otherwise saturated H/Si(110) surface, reaction GeH3SiH3(g) → GeH3* + SiH3* (dissociative adsorption) at two bonded surface atoms (bare Si and bare Si), 1.25 nm² supercell / transition-state theory on r2SCAN+rVV10 (remark: this method missed its lab check on barriers; a lower path may exist) / log10 of the rate of crossing the barrier in s⁻¹ (from the gas at 1 Torr, per free site, 400 °C) 0.2 / log10 of the rate of crossing the barrier in s⁻¹ (from the gas at 1 Torr, per free site, 600 °C) 0.5 / log10 of the rate of crossing the barrier in s⁻¹ (from the gas at 1 Torr, per free site, 800 °C) 0.7 / log10 of the rate of crossing the barrier in s⁻¹ (from the gas at 1 Torr, per free site, 1000 °C) 0.9 / log10 of the rate constant of crossing the barrier in s⁻¹ (from the adsorbed state, 400 °C) 7.5 / log10 of the rate constant of crossing the barrier in s⁻¹ (from the adsorbed state, 600 °C) 8.6